Calculated properties

TPSS predicts that MgSiP2O8 (Amm2) has a hole mass (harmonic mean over directions) of 2.402 m_e.